Simulation summary

## tetragonal copper dialuminide (CuAl2) (space group No. 140), randomly distributed substitutional Ti on Al sites, concentration 4% on the aluminum sublattice, 2.9 per 100 sites overall
DFT (PBEsol) results
typical nearest-neighbor distance d(Ti–Ti): 5.07 angstrom
typical interatomic distance from titanium to the closest copper atom: 2.65 angstrom
typical interatomic distance from titanium to the closest aluminum atom: 2.70 angstrom
typical nearest-neighbor distance d(Cu–Cu): 2.40 angstrom
typical interatomic distance from copper to the closest aluminum atom: 2.52 angstrom
typical nearest-neighbor distance d(Al–Al): 2.70 angstrom